First-principles data

Compound  Space group  System  Theory  Remark  Result  observed
hexagonal Mo1 N2 V1  P63/mmc  W_V defect, 1-in-8 replacement  MACE-MPA-0 (machine-learned potential)  -  substitution energy 1.21 eV  -
trigonal Si5 Sn1  P3m1  Ga_Si defect (site 3 of 5), 1-in-20 replacement  PBE  -  lattice constant a 3.991 angstrom; cell length c 9.926 angstrom; average of the 4 shortest interatomic distances from the doping site 2.422 angstrom; volumetric strain based on volume per atom 0.341 %  -
rock-salt SrO  Fm-3m  (001) surface, 15.6 Å film  PBE  -  E_vac − E_CBM 1.14 eV  SrO (Fm-3m): electron affinity 1 eV
Au  Im-3m  -  r²SCAN  -  DOS within ~0.4 eV of EF 0.293 states/eV per atom  -
cubic Cl1 Na3 O1  Pm-3m  neutral V_Cl defect, 40-atom cell, chemical potentials of the pure elements  r²SCAN  -  energy of formation 4.94 eV  -
AgCrS2  R3m  (11-20) surface, 5.2 Å film  PBEsol  -  E_surf 0.77 J/m²  -
trigonal H2 Mg4 O5  P-3m1  -  r²SCAN0  -  calculated largest eigenvalue gap in the neighborhood of the Fermi level 7.454 eV; calculated ε(lowest unoccupied) − ε(highest occupied) 7.454 eV  -
trigonal Au1 Cu3 Sn4  P-3m1  -  PBE  doubtful: the cell and its end members may not have kept one structure  mixing energy relative to SnCu and SnAu in the P63/mmc structure -6.922 meV atom⁻¹  -
hexagonal Ca1 Ni2 Si1  P63/mmc  (10-10)-oriented surface, film thickness 3.4 Å  PBEsol  doubtful: the k-mesh, or the interpolation on it, may be too coarse  DOS within ~0.2 eV of EF 0.758 states/eV per atom  -
orthorhombic S4 Se1 Te3 Tl8  Cmm2  neutral Se_S defect (site 1 of 3), 32-atom cell, chemical potentials of the pure elements  PBEsol  -  energy of formation -0.07 eV  -
tetragonal O4 Sb1 V1  I-4m2  -  PBE  not the ground state  total magnetic moment per atom 0.31 μ_B/atom  -
rhombohedral C7 Si6 Sn1  R3m  -  PBEsol  -  formation enthalpy -0.04 eV atom⁻¹  -
rhombohedral Pb4 Se3 Sn1 Te2  R3m  (11-20)-oriented surface, film thickness 4.5 Å  PBE  -  ⟨dNN⟩ 2.895 angstrom; distance between the top and bottom atomic planes of the slab 2.568 angstrom; smallest interatomic separation 2.765 angstrom  -
tetragonal O6 Pb1 Sr1 Ti1 Zr1  I-4  (100)-oriented surface, film thickness 11.4 Å  revPBE  -  ionization energy 5.55 eV  -
tetragonal B1 Ca3 N3  P4/mmm  (110)-oriented surface, film thickness 12.5 Å  PBE  -  calculated VBM–CBM gap 0.87 eV  -
tetragonal Hf1 N2 Ti1  P4/mmm  (110)-oriented surface, film thickness 4.4 Å  PBE  -  vacuum work function 2.35 eV  -